Calculated properties

We ran PBEsol ΔSCF on HSE06 geometries on an O atom (bonded to 1 Ga at 1.96 Å and 3 Zn at 1.98 to 2.15 Å; 2.4 Å from the defect's centre; 4.3 Å into the amorphous InGaZn4O7 from the interface) at an O vacancy (charge 0; 2.0 Å into the amorphous InGaZn4O7 from the interface) in a stack of amorphous HfO2 on amorphous InGaZn4O7 (remark: atoms' shifts narrowly missed their lab check; one small model of the interface; includes a wider rearrangement of the stack; atoms move off their sites) and found that its O 1s BE shift (reference: mean peak position inside the amorphous InGaZn4O7, defect absent) is 0.57 eV, its initial-state contribution to the O 1s core-level shift relative to the mean line position inside defect-free amorphous InGaZn4O7 is 0.67 eV and its final-state shift ΔEFS(O 1s) vs. the mean line inside a-InGaZn4O7 without the defect is -0.10 eV. When a neutral titanium-site vacancy in TiC (Fm-3m, No. 225) is calculated with r²SCAN (remark: not checked against measurements; the vacancy reconstructs), the formation energy referenced to bulk Ti is 6.41 eV. We ran HSE on an O vacancy with added 2 H near the interface of SiO2 on the polar faces of 4H-SiC (3.1 Å into the amorphous SiO2 from interface 1, the Si face, (0001), of 4H-SiC against SiO2) (remark: one site in one model; a metastable level; the passivant doesn't stay bonded at the defect; this method missed its lab check) and found that its thermodynamic charge-state transition energy (+4/+3) measured from the valence band top of 4H-SiC is 0.21 eV. We ran HSE on a pair made of titanium at the zirconium position and hafnium at the zirconium position in monoclinic ZrO2 (P21/c, No. 14) (charge -2, spin 1, about C1 symmetry, nucleus: Ti with 7 O at 2.15 to 2.34 Å, part of the defect and with the most spin) (remark: transition-metal guests' couplings missed their lab check; the orbital term is left out, and may be large) and found that its dipolar hyperfine constant T for ⁴⁷Ti (A∥ = a_iso + 2T) is -2.89 MHz. We ran HSE on technetium at the hafnium position in monoclinic HfO2 (P21/c, No. 14) (charge +2, spin 1/2, about C1 symmetry, nucleus: Hf with 7 O at 2.02 to 2.27 Å, 3.32 Å from the atom with the most spin) (remark: hardly checked against measurements for such a metal; the isotropic part lacks core polarization) and found that its ¹⁷⁷Hf Fermi contact hyperfine interaction is 8.16 MHz and its ¹⁷⁷Hf anisotropic hyperfine parameter b (A∥ = a + 2b) is 0.73 MHz. We ran GGA-PBEsol on an individual Zn adatom at the Ir(111) B-step with triangular microfacets and found that its adsorption energy difference between the foot of the step and the terrace (step minus terrace, negative if the step is favored) is -0.762 eV. We ran HSE06 on r2SCAN geometries on wurtzite CdSe (P6₃mc) with an Ga-for-Cd substitution of 6.25%, 1.1×10²¹ per cm³ (neutral dopants in a periodic supercell, lattice constants fixed at the undoped r2SCAN+rVV10 values, without SOC) (remark: not checked against measurements) and found that its host-core-aligned shift of the valence band maximum (VBM) with doping is -0.058 eV, its VBM spectral weight is 90 %, its projection of the VBM state onto Ga is 0.1 %, its change in CBM energy due to doping, with the host atom cores as reference is -0.433 eV, its remaining spectral weight at the bottom of the conduction band is 80 % and its Ga-projected weight of the conduction-band edge is 15 %. We ran harmonic transition-state theory on rev-vdW-DF2 on NH2_ads + O_ads → NH_ads + OH_ads on mixed Si/Ti-terminated C54-TiSi2(131) (a < b < c) (remark: this method missed its lab check on barriers; a much lower path may exist) and found that its common logarithm of the rate constant of the forward reaction in s⁻¹ per site, at 200 °C and unit coverages is -0.6, its common logarithm of the rate constant of the forward reaction in s⁻¹ per site, at 300 °C and unit coverages is 1.8, its common logarithm of the rate constant of the forward reaction in s⁻¹ per site, at 400 °C and unit coverages is 3.5 and its log10 of the reverse rate constant in s⁻¹ at 300 °C, per site at unit coverages is 1.9. When solute Ti atoms in Mo2C (Pbcn, No. 60) (chemical potentials bounded by the elemental phases or spontaneous vacancy formation, competing compounds not considered) is calculated with optB86b-vdW on r2SCAN geometries (remark: not checked against measurements), the equilibrium activation energy for diffusion by the interstitial mechanism, relative to its most stable site (Mo-rich limit) is 6.32 eV and the equilibrium activation energy for diffusion by the interstitial mechanism, relative to its most stable site (C-rich limit) is 6.60 eV. We ran r2SCAN on HSE06 geometries on a pair made of copper in an interstitial position and magnesium at the silicon position in alpha-quartz SiO2 (charge +2, spin 3/2, about C1 symmetry, nucleus: Cu with 3 O at 1.85 to 1.94 Å, part of the defect, 3.95 Å from the atom with the most spin) (remark: transition-metal guests' couplings missed their lab check; the orbital term is left out, and may be large) and found that its ⁶³Cu anisotropic hyperfine constant b (A∥ = a + 2b) is -82.1 MHz. When interstitial W in cubic La2O3 (Ia-3) (with the pure elements as reservoirs) is calculated with rev-vdW-DF2 with HSE06 band edges (remark: a lower state may be missing; not checked against measurements), the E_form (EF at midgap) is 3.27 eV and the thermodynamically stable charge state at EF = E_VBM + Eg/2 is 3 e. When a regular Si-Si bond with added F near the SiO2/Si(001) interface (model 2) (in the silicon, 1.9 Å away from interface 1) is calculated with r²SCAN (remark: one site in one model; a metastable level in HSE06; the passivant doesn't stay bonded at the defect; the defect moves or rebonds away from this site; its rebonding leaves an atom further out short of a bond; the same calculation in HSE06 missed its lab check), the 0/-1 trap level above the silicon valence band edge is 0.60 eV. We ran rev-vdW-DF2//r2SCAN+rVV10 on the reaction SbH3(g) → SbH2* + H* (dissociative adsorption; SbH2 goes to the Ga atom and H to the As atom) at two bonded surface atoms (bare Ga and bare As) on clean (110) surface of GaAs (1.35 nm² slab cell) (remark: r2SCAN+rVV10 missed its lab check on barriers) and found that its activation energy with respect to the adsorbed reactant is 0.87 eV, its saddle-point energy relative to the separated reactants is 0.35 eV and its activation energy of the reverse reaction is 0.66 eV. When the reaction Al(CH2CHCH2)Cl* → Al(CH2CHCH2)* + Cl* on Al-terminated NiAl(100) is calculated with RPBE//rev-vdW-DF2, the forward activation barrier from the adsorbed reactant is 0.36 eV. We ran ωB97X-D3(BJ) on gaseous TaCl3(OiPr)2⁻ (doublet, anion of: trichlorodiisopropoxotantalum) and found that its highest Hirshfeld-partitioned spin population at a single Cl center is 0.07 and its Hirshfeld spin population on each isopropoxo ligand is 0.01. We ran HSE on Ge dangling bond back-bonded to two Ge and one O near the HfO2/Ge(001) interface (0.4 Å into the Ge from interface 2, the lower (001) face of Ge against HfO2, total charge 0, reaction: Ge-H + HF → Ge-F + H2) (remark: one path at one site in one model; an end point may not be fully relaxed; may include a change elsewhere in the stack; not checked against measurements) and found that its energy of the separated products relative to the separated reactants is 0.10 eV. We ran DD-r2SCAN on an oxygen-site vacancy in rutile GeO2 (net magnetization 1 μB (q = +1), 0 μB (q = 0)) (remark: one charge is never the lowest (negative U); such barriers missed their lab check, and real ones can be far lower) and found that its activation barrier for capture of an electron at charge +1, Marcus model is 0.02 eV, its classical barrier for hole capture at charge state 0 (configuration-coordinate diagram) is 0.56 eV and its hole capture barrier from Marcus theory (initial charge state 0) is 0.63 eV. When gaseous Rh(CH3S)(CO)4 is calculated with ωB97X-D3(BJ), the μ is 2.26 D. When the Ir_Cu + O_i defect complex in Cu (Fm-3m, No. 225) (periodic simulation cell of 108 sites) is calculated with PBEsol on rescaled r2SCAN geometries (remark: not checked against measurements), the binding energy Eb in the most energetically favorable arrangement identified (positive values indicate attraction) is -0.010 eV. We ran r²SCAN on substitutional Ga on the Si site near the interface of SiO2 on the polar faces of Al0.25Ga0.75N (2.3 Å into amorphous SiO2 from interface 1 (metal-polar Al0.25Ga0.75N(0001)/SiO2), site bonded to 4 O) (remark: one site in one model; one charge is only metastable; includes a wider rearrangement of the stack; the same calculation in HSE06 missed its lab check) and found that its thermodynamic charge-state transition energy (0/-1) from the valence band top of Al0.25Ga0.75N is -0.21 eV. When the gas-phase oxidative addition of CH4 to IrCl(CO)3 to form IrH(CH3)Cl(CO)3 is calculated with ωB97X-D3(BJ), the ΔrS(298 K, 1 bar) is -137.9 J/(mol K) and the ΔZPE_rxn is 4.0 kJ mol⁻¹. When an O atom (bonded to 1 In and 2 Zn at 1.84 to 2.13 Å) in a-InGaZnO (In:Ga:Zn = 1:3:6) (melt-quench model no. 8, without defects) is calculated with r²SCAN (remark: such values missed their lab check; a learned potential made the glass), the ¹⁷O C_Q is 5.72 MHz and the quadrupolar asymmetry parameter ηQ is 0.12. When the reaction NH2* + aniline → NHPh* + NH3 (surface group's replacement) on β-Si3N4(0001) terminated with 6.0 NH2 and 6.0 NH groups per nm² (periodic cell with a 1.50 nm² cross section) is calculated with transition-state theory on rev-vdW-DF2//r2SCAN+rVV10 (remark: not checked against measurements), the log10(k/s⁻¹) from the adsorbed state at 100 °C is -15.7, the log10(k/s⁻¹) from the adsorbed state at 200 °C is -9.8, the log10(k/s⁻¹) from the adsorbed state at 300 °C is -5.9 and the log10(k/s⁻¹) from the adsorbed state at 400 °C is -3.2. We ran ωB97M-V//ωB97X-D3(BJ) on gaseous Zr(vinyl)(NMe2)3 (name: tris(dimethylamido)(vinyl)zirconium) (remark: not checked against measurements; the ion is at best metastable) and found that its AEA is -0.13 eV and its negative-ion vertical detachment energy is 0.39 eV. When the reaction Si3H8* → SiH3SiH2SiH2* + H* on Ru/Si-terminated CsCl-type RuSi(110) precovered with 3.1 PF3 per nm² (0.97 nm² cell) is calculated with RPBE//rev-vdW-DF2 (remark: an adsorbate has partly split), the reverse barrier height, Eb,rev, from products at infinite separation on the surface is 0.26 eV. When the band of the antisymmetric C-H stretch of CH3 bonded to N (mixed with the C-H stretch of CH3 bonded to N; the 3rd highest in wavenumber of 3 such; 2 modes per cell) at the reacting site after the step Hf(NMe2)4 → Hf(NMe2)3* + NMe2* on bare AlN(10-10) surface (lateral cell size 0.9 nm²) is calculated with HSE06-D3(BJ) (remark: the product may have lower forms), the mean harmonic wavenumber weighted by IR intensity is 2988 cm⁻¹. When gaseous AsCl2(OtBu) (name: (tert-butoxy)dichloroarsine) is calculated with G0W0@ωB97X-D3(BJ)//ωB97X-D3(BJ), the ionization energy of occupied level 1, counted from the highest, degenerate levels grouped is 10.4 eV, the ionization energy of occupied level 2, counted from the highest, degenerate levels grouped is 10.9 eV, the ionization energy of occupied level 3, counted from the highest, degenerate levels grouped is 11.2 eV, the ionization energy of occupied level 4, counted from the highest, degenerate levels grouped is 11.3 eV, the ionization energy of occupied level 5, counted from the highest, degenerate levels grouped is 11.8 eV and the ionization energy of occupied level 6, counted from the highest, degenerate levels grouped is 12.3 eV. We ran LAK ΔSCF on r2SCAN geometries on an added O atom (bonded to 4 Ti at 1.98 to 2.27 Å; 0.3 Å into the electrode from the electrode's outer plane) at interstitial O (0.3 Å into the electrode from the electrode's outer plane) in a stack of m-phase HfO2(010) film between TiN(001) contacts with 7.5 added oxygen atoms per square nanometer (remark: atoms' shifts narrowly missed their lab check; one small model of the interface; includes a wider rearrangement of the stack; atoms move off their sites) and found that its O 1s core-electron binding energy (CEBE) from the Fermi level, with one-line calibration to experiment is 530.37 eV. When a pair made of yttrium at the zirconium position and gallium at the hafnium position in ordered Hf0.5Zr0.5O2 (Pc, No. 7) (polar orthorhombic phase, Hf and Zr in alternate (001) planes, charge -1, spin 1/2, about C1 symmetry, nucleus: Hf with 7 O at 2.03 to 2.29 Å, 2.29 Å from the atom with the most spin) is calculated with r2SCAN on HSE06 geometries (remark: this charge is never the stable one), the atomic spin population (Voronoi partitioning) is -0.012 electrons. We ran rev-vdW-DF2 on an ordered monolayer of the phosphonic acid C11H25O3P (R-PO(OH)2 → RPO3H* + ½ H2, R = undecyl) on pristine Ag(111) (surface density 3.47 molecules per nm², 1 in each cell) (remark: this kind of calculation missed its lab check) and found that its height of the monolayer's topmost atom above that of the uncoated surface, excluding hydrogen atoms is 12.1 Å. We ran ωB97X-D3(BJ) on the gas-phase oxidative addition Ir(CH2CHCH2)(CO)2 + CH3CH2I → Ir(CH2CHCH2)(C2H5)I(CO)2 (remark: the path may end in a higher isomer of the product) and found that its carbon–iodine distance across the broken bond in the product is 4.87 Å, its C-I Mayer BO (cleaved bond, product) is 0.14, its d(Ir–C) of the new bond in the product is 2.14 Å, its Ir–C Mayer bond order in the product (new bond) is 0.82, its d(Ir–I) of the new bond in the product is 2.74 Å and its Ir–I Mayer bond order in the product (new bond) is 0.62. We ran LAK on Al on Si's site in a stack of amorphous HfO2 and amorphous SiO2 between TiN(001) electrodes with 1.7 more O per nm² (2.9 Å from the electrode's outer plane at interface 2 (with the amorphous SiO2), at a site bonded to 4 O, 8.6×10¹³ per cm²) (remark: one site in one model; not checked against measurements) and found that its formation energy at the electrode's Fermi level (against fcc Al and Si) is -0.93 eV.